DFT results

With r2SCAN, we obtain for Sc3B3N in Cmcm (spin-orbit: if heavy) a lowest principal value of ρe-ph at 300 K from r2SCAN with any correction for spin-orbit interaction of 14.57 micro-ohm cm, a maximum-to-minimum directional resistivity ratio from r2SCAN with any spin-orbit coupling correction of 15.55, a phonon-limited resistivity at 77 K from the Ziman formula (r2SCAN, including any spin-orbit correction) of 0.95 micro-ohm cm, a r2SCAN phonon-limited temperature coefficient of resistivity α at 300 K with any correction for spin-orbit coupling of 0.515 % per K, an electron Drude lifetime τD at T = 300 K from r2SCAN, with spin–orbit correction if any of 17.2 fs and an unscreened plasma frequency (r2SCAN, spin-orbit corrected where applicable) of 3.43 eV. Calculations on Zr3AlN in No. 63 with r2SCAN yield a lowest principal value of ρe-ph at 300 K from r2SCAN with any correction for spin-orbit interaction of 15.87 micro-ohm cm. Calculations on LiNi2Be in No. 225 (spin-orbit: if heavy) with r2SCAN yield a lowest principal value of ρe-ph at 300 K from r2SCAN with any correction for spin-orbit interaction of 4.75 micro-ohm cm, a maximum-to-minimum directional resistivity ratio from r2SCAN with any spin-orbit coupling correction of 1.00, a phonon-limited resistivity at 77 K from the Ziman formula (r2SCAN, including any spin-orbit correction) of 0.54 micro-ohm cm, a r2SCAN phonon-limited temperature coefficient of resistivity α at 300 K with any correction for spin-orbit coupling of 0.407 % per K, an electron Drude lifetime τD at T = 300 K from r2SCAN, with spin–orbit correction if any of 28.8 fs and an unscreened plasma frequency (r2SCAN, spin-orbit corrected where applicable) of 5.98 eV. Calculations on Li5Ga2Al2 in No. 164 (spin-orbit: if heavy) with r2SCAN yield a lowest principal value of ρe-ph at 300 K from r2SCAN with any correction for spin-orbit interaction of 11.46 micro-ohm cm, a maximum-to-minimum directional resistivity ratio from r2SCAN with any spin-orbit coupling correction of 1.04, a phonon-limited resistivity at 77 K from the Ziman formula (r2SCAN, including any spin-orbit correction) of 1.28 micro-ohm cm, a r2SCAN phonon-limited temperature coefficient of resistivity α at 300 K with any correction for spin-orbit coupling of 0.399 % per K, an electron Drude lifetime τD at T = 300 K from r2SCAN, with spin–orbit correction if any of 18.5 fs and an unscreened plasma frequency (r2SCAN, spin-orbit corrected where applicable) of 4.74 eV. With r2SCAN, we obtain for YCu2Zn in P63/mmc (spin-orbit: if heavy) a lowest principal value of ρe-ph at 300 K from r2SCAN with any correction for spin-orbit interaction of 19.73 micro-ohm cm, a maximum-to-minimum directional resistivity ratio from r2SCAN with any spin-orbit coupling correction of 2.12, a phonon-limited resistivity at 77 K from the Ziman formula (r2SCAN, including any spin-orbit correction) of 4.47 micro-ohm cm, a r2SCAN phonon-limited temperature coefficient of resistivity α at 300 K with any correction for spin-orbit coupling of 0.351 % per K, an electron Drude lifetime τD at T = 300 K from r2SCAN, with spin–orbit correction if any of 6.6 fs and an unscreened plasma frequency (r2SCAN, spin-orbit corrected where applicable) of 5.58 eV. Calculations on chromium diboride in No. 194 (spin-orbit: if heavy) with r2SCAN yield a lowest principal value of ρe-ph at 300 K from r2SCAN with any correction for spin-orbit interaction of 10.97 micro-ohm cm, a maximum-to-minimum directional resistivity ratio from r2SCAN with any spin-orbit coupling correction of 3.19, a ρph(77 K) from Ziman's resistivity formula of 0.95 micro-ohm cm, a r2SCAN phonon-limited temperature coefficient of resistivity α at 300 K with any correction for spin-orbit coupling of 0.496 % per K, an electron Drude lifetime τD at T = 300 K from r2SCAN, with spin–orbit correction if any of 49.7 fs and an unscreened plasma frequency (r2SCAN, spin-orbit corrected where applicable) of 2.21 eV. Calculations on Ti3VAl2N2 in No. 156 (spin-orbit: if heavy) with r2SCAN yield a lowest principal value of ρe-ph at 300 K from r2SCAN with any correction for spin-orbit interaction of 24.16 micro-ohm cm, a maximum-to-minimum directional resistivity ratio from r2SCAN with any spin-orbit coupling correction of 3.55, a phonon-limited resistivity at 77 K from the Ziman formula (r2SCAN, including any spin-orbit correction) of 1.87 micro-ohm cm, a r2SCAN phonon-limited temperature coefficient of resistivity α at 300 K with any correction for spin-orbit coupling of 0.453 % per K, an electron Drude lifetime τD at T = 300 K from r2SCAN, with spin–orbit correction if any of 13.8 fs and an unscreened plasma frequency (r2SCAN, spin-orbit corrected where applicable) of 3.34 eV. Calculations on Ni3ZnAl2 in No. 123 (spin-orbit: if heavy) with r2SCAN yield a lowest principal value of ρe-ph at 300 K from r2SCAN with any correction for spin-orbit interaction of 7.06 micro-ohm cm, a maximum-to-minimum directional resistivity ratio from r2SCAN with any spin-orbit coupling correction of 1.02, a ρph(77 K) from Ziman's resistivity formula of 1.09 micro-ohm cm, a r2SCAN phonon-limited temperature coefficient of resistivity α at 300 K with any correction for spin-orbit coupling of 0.367 % per K, an electron Drude lifetime τD at T = 300 K from r2SCAN, with spin–orbit correction if any of 16.1 fs and an unscreened plasma frequency (r2SCAN, spin-orbit corrected where applicable) of 6.54 eV. With r2SCAN, we obtain for ScNbB4 in No. 71 (spin-orbit: if heavy) a lowest principal value of ρe-ph at 300 K from r2SCAN with any correction for spin-orbit interaction of 7.61 micro-ohm cm, a maximum-to-minimum directional resistivity ratio from r2SCAN with any spin-orbit coupling correction of 1.10, a phonon-limited resistivity at 77 K from the Ziman formula (r2SCAN, including any spin-orbit correction) of 0.41 micro-ohm cm, a r2SCAN phonon-limited temperature coefficient of resistivity α at 300 K with any correction for spin-orbit coupling of 0.511 % per K, an electron Drude lifetime τD at T = 300 K from r2SCAN, with spin–orbit correction if any of 34.1 fs and an unscreened plasma frequency (r2SCAN, spin-orbit corrected where applicable) of 4.24 eV. With r2SCAN, we obtain for ScZr3Ru4 in No. 229 (spin-orbit: if heavy) a lowest principal value of ρe-ph at 300 K from r2SCAN with any correction for spin-orbit interaction of 3.87 micro-ohm cm, a maximum-to-minimum directional resistivity ratio from r2SCAN with any spin-orbit coupling correction of 1.00, a phonon-limited resistivity at 77 K from the Ziman formula (r2SCAN, including any spin-orbit correction) of 0.52 micro-ohm cm, a r2SCAN phonon-limited temperature coefficient of resistivity α at 300 K with any correction for spin-orbit coupling of 0.370 % per K, a Drude relaxation time at 300 K of 45.6 fs and an intraband plasma energy at the r2SCAN level of 5.27 eV. With r2SCAN, we obtain for Sc3Zr2N4 in R-3m a lowest principal value of ρe-ph at 300 K from r2SCAN with any correction for spin-orbit interaction of 24.13 micro-ohm cm. With r2SCAN, we obtain for Zr3O2 in R-3c a lowest principal value of ρe-ph at 300 K from r2SCAN with any correction for spin-orbit interaction of 56.12 micro-ohm cm.